| Crystal | Case | Method | Bond distance of the new Ge-Ge bond in the product state [Å] | H-Si bond length of the newly formed bond in the product [Å] |
|---|---|---|---|---|
| otherwise H-saturated Si(001)(2×1) | reaction Ge2H6(g) → Ge2H5* + H* (dissociative adsorption; Ge2H5 goes to the Ge atom and H to the Si atom) at the two atoms of one dimer (bare Si and bare Ge), 2.36 nm² cell | r2SCAN+rVV10 | 2.43 | 1.49 |